At the DFT-LDA level, ZrSi$_4$Ge$_5$ (#160) shows a calculated band gap of 0.00 eV.